{"formula": "Zn3BiI3", "sg": "Pm", "xc": "DFT-PBEsol", "bulk modulus K [GPa]": 18}
{"formula": "Cu2CaSr3", "sg": "P4/mmm", "xc": "SevenNet-0 (machine-learned potential)", "bulk modulus K [GPa]": 22}
{"formula": "ZnCd3STe3", "sg": "Amm2", "xc": "PET-OMat-S (machine-learned potential)", "bulk modulus K [GPa]": 38}
{"formula": "HgSrKAs", "sg": "F-43m", "xc": "PET-MAD-S 1.6 (machine-learned potential)", "bulk modulus K [GPa]": 31}
{"formula": "LaGd3Y4Bi4", "sg": "C2/m", "xc": "SevenNet-0 (machine-learned potential)", "bulk modulus K [GPa]": 57}
{"formula": "Ti4N4At3Br", "sg": "Fmm2", "xc": "rVV10", "bulk modulus K [GPa]": 47}
{"formula": "RbKAlF5", "sg": "Pmmm", "xc": "vdW-DF3-opt2", "bulk modulus K [GPa]": 30}
{"formula": "TaHfLuO6", "sg": "P42nm", "xc": "MACE-MPA-0+D3(BJ) (machine-learned potential)", "bulk modulus K [GPa]": 206}